Calculated properties

rutile O2Ti (space group P42/mnm), substitutional Cr on the Ti site (Cr_Ti), charge -1, spin 3/2, about D2h symmetry, nucleus: Ti with 6 O at 1.89 to 2.00 Å, 2.91 Å from the atom with the most spin, mean of 2 alike / PBEsol on HSE06 geometries (remark: hardly checked against measurements for such a metal) / ⁴⁷Ti isotropic hyperfine coupling constant: -1.28 MHz / dipolar hyperfine constant T for ⁴⁷Ti (A∥ = a_iso + 2T): -0.07 MHz